First-principles data

## amorphous Al2O3 with 7.2 OH per nm², inhibitor layer of hexafluoroacetylacetone (enol) (bound by Hhfac + OH* → C5HO2F6* + H2O), 1.11 nm² cell
HSE06-D3(BJ)//r²SCAN+rVV10 results
remark: r2SCAN+rVV10 missed its lab check on layers' densities and losses; one patch of a glass that a learned potential made; the slab has a lower form
reaction energy per added molecule (from 0 to 0.9 per nm²): -0.87 eV
reaction energy per added molecule (from 0.9 to 1.8 per nm²): -0.93 eV
reaction energy per added molecule (from 1.8 to 2.7 per nm²): 0.46 eV
reaction energy per added molecule (from 2.7 to 3.6 per nm²): 1.99 eV

## adsorbate-free Cu(111) surface, ordered monolayer of the phosphonic acid C18H39O3P (R-PO(OH)2 → RPO3* + H2, R = octadecyl)
r²SCAN+rVV10 on rev-vdW-DF2 geometries results
remark: not checked against measurements; a small difference, which magnifies errors; at one density or more, includes a rearrangement of the surface
reaction energy per added molecule (on going from 4.55 to 5.21 per nm², negative if favourable): -0.5 eV

## amorphous HfO2 with 6.7 OH per 100 Å² of surface, inhibitor layer of pyrrole (bound by pyrrole + OH* → C4H4N* + H2O), 1.19 nm² of surface per supercell
ωB97M-V//r²SCAN+rVV10 results
remark: r2SCAN+rVV10 missed its lab check on layers' densities and losses; one patch of a glass that a learned potential made; the full layer is unfavourable at 200 °C and 100 Pa
reaction energy per added molecule (from 2.5 to 3.3 per nm²): 0.50 eV
reaction energy per added molecule (from 3.3 to 4.2 per nm²): 1.23 eV

## amorphous SiO2 with 4.1 OH per 100 Å² of surface, inhibitor layer of (diethylamino)trimethylsilane (bound by SiMe3(NEt2) + H* → SiC3H9* + C4H11N), 1.45 nm² of surface per supercell
ωB97M-V//r²SCAN+rVV10 results
remark: r2SCAN+rVV10 missed its lab check on layers' densities and losses; one patch of a glass that a learned potential made; the slab has a lower form
reaction energy per added molecule (from 0 to 0.7 per nm²): -1.09 eV
reaction energy per added molecule (from 0.7 to 1.4 per nm²): -1.11 eV
reaction energy per added molecule (from 1.4 to 2.1 per nm²): -0.88 eV
reaction energy per added molecule (from 2.1 to 2.8 per nm²): -0.76 eV
reaction energy per added molecule (from 2.8 to 3.4 per nm²): -0.67 eV

## adsorbate-free W(110) surface, ordered monolayer of the amine C8H19N (R-NH2 → RNH2*, R = octyl)
optB88-vdW on rev-vdW-DF2 geometries results
remark: not checked against measurements; a small difference, which magnifies errors
reaction energy per added molecule (on going from 3.54 to 4.04 per nm², negative if favourable): -1.4 eV
reaction energy per added molecule (on going from 4.04 to 4.72 per nm², negative if favourable): -1.8 eV

## adsorbate-free Au(111) surface, ordered monolayer of the phosphonic acid C8H19O3P (R-PO(OH)2 → RPO3* + H2, R = octyl)
rev-vdW-DF2 results
remark: not checked against measurements; without the herringbone reconstruction; a small difference, which magnifies errors
reaction energy per added molecule (on going from 3.43 to 3.92 per nm², negative if favourable): 0.5 eV
reaction energy per added molecule (on going from 3.92 to 4.58 per nm², negative if favourable): 1.0 eV

## bare monoclinic WO3(001), ordered monolayer of the thiol C6H6S (R-SH → RS* + H*, R = phenyl, H* on a surface anion)
r²SCAN+rVV10 on rev-vdW-DF2 geometries results
remark: not checked against measurements; a small difference, which magnifies errors; at one density or more, protons moved, so the layer isn't quite the equation's product
reaction energy per added molecule (on going from 1.84 to 3.69 per nm², negative if favourable): -1.2 eV

## Co(0001) (clean surface), inhibitor layer of butanal (bound by butanal → C4H7O* + ½ H2), 1.47 nm² of surface per supercell
RPBE//r²SCAN+rVV10 results
remark: r2SCAN+rVV10 missed its lab check on layers' densities and losses
reaction energy per added molecule (from 4.1 to 4.8 per nm²): 0.53 eV
reaction energy per added molecule (from 4.8 to 5.4 per nm²): 1.16 eV
reaction energy per added molecule (from 5.4 to 6.1 per nm²): 2.37 eV
reaction energy per added molecule (from 6.1 to 6.8 per nm²): 4.11 eV

## clean Cu2O(111) surface, ordered monolayer of the alcohol C10H5F17O (R-OH → RO* + H*, R = 1H,1H,2H,2H-perfluorodecyl, H* on a surface anion)
optB88-vdW on rev-vdW-DF2 geometries results
remark: not checked against measurements; a non-stoichiometric surface may be more stable; a small difference, which magnifies errors; at one density or more, protons moved, so the layer isn't quite the equation's product; at one density or more, includes a rearrangement of the surface
reaction energy per added molecule (on going from 2.15 to 3.23 per nm², negative if favourable): -3.0 eV

## clean TiN(100), inhibitor layer of butyl(dimethylamino)dimethylsilane (bound by SiMe2(nBu)(NMe2) → SiC8H20N* + ½ H2), 1.78 nm² of surface per supercell
optB88-vdW//r²SCAN+rVV10 results
remark: r2SCAN+rVV10 missed its lab check on layers' densities and losses; this layer may not form
reaction energy per added molecule (from 0 to 0.6 per nm²): -1.22 eV
reaction energy per added molecule (from 0.6 to 1.1 per nm²): -1.43 eV
reaction energy per added molecule (from 1.1 to 1.7 per nm²): -1.01 eV
reaction energy per added molecule (from 1.7 to 2.2 per nm²): -0.77 eV

## amorphous Si2N2O with 1.7 NH2, 3.4 OH and 3.4 NH per nm², inhibitor layer of (dimethylamino)trimethylsilane (bound by SiMe3(NMe2) + H* → SiC3H9* + C2H7N), 1.18 nm² cell
optB88-vdW//r²SCAN+rVV10 results
remark: r2SCAN+rVV10 missed its lab check on layers' densities and losses; one patch of a glass that a learned potential made; the slab has a lower form
reaction energy per added molecule (from 0 to 0.8 per nm²): -1.05 eV
reaction energy per added molecule (from 0.8 to 1.7 per nm²): -0.92 eV
reaction energy per added molecule (from 1.7 to 2.5 per nm²): -0.53 eV
reaction energy per added molecule (from 2.5 to 3.4 per nm²): 0.13 eV

## Mo(110) (clean surface), inhibitor layer of HCOOH (bound by HCOOH → CHO2* + ½ H2), 1.54 nm² of surface per supercell
rev-vdW-DF2//r²SCAN+rVV10 results
remark: r2SCAN+rVV10 missed its lab check on layers' densities and losses
reaction energy per added molecule (from 5.2 to 6.5 per nm²): -1.92 eV

## TiO2(101) (anatase, clean surface), ordered monolayer of the phosphonic acid C4H11O3P (R-PO(OH)2 → RPO3H* + H*, R = butyl, H* on a surface anion)
optB88-vdW on rev-vdW-DF2 geometries results
remark: not checked against measurements; a small difference, which magnifies errors
reaction energy per added molecule (on going from 2.58 to 3.45 per nm², negative if favourable): -2.4 eV

## Pt(111) (clean surface), inhibitor layer of butanethiol (bound by BuSH → C4H9S* + ½ H2), 1.67 nm² of surface per supercell
r²SCAN+rVV10 results
remark: this method missed its lab check on layers' densities and losses
reaction energy per added molecule (from 4.2 to 4.8 per nm²): -0.76 eV
reaction energy per added molecule (from 4.8 to 5.4 per nm²): -0.85 eV
reaction energy per added molecule (from 5.4 to 6 per nm²): 0.07 eV

## adsorbate-free Ta(110) surface, ordered monolayer of the phosphonic acid C4H11O3P (R-PO(OH)2 → RPO3H* + ½ H2, R = butyl)
rev-vdW-DF2 results
remark: not checked against measurements; a small difference, which magnifies errors
reaction energy per added molecule (on going from 3.72 to 4.35 per nm², negative if favourable): -3.7 eV

## Ru(0001) (clean surface), inhibitor layer of bis(dimethylamino)dimethylsilane (bound by SiMe2(NMe2)2 → SiC6H17N2* + ½ H2), 1.57 nm² of surface per supercell
optB88-vdW//r²SCAN+rVV10 results
remark: r2SCAN+rVV10 missed its lab check on layers' densities and losses
reaction energy per added molecule (from 0 to 0.6 per nm²): -1.77 eV
reaction energy per added molecule (from 0.6 to 1.3 per nm²): -1.06 eV
reaction energy per added molecule (from 1.3 to 1.9 per nm²): -0.69 eV
reaction energy per added molecule (from 1.9 to 2.5 per nm²): 0.61 eV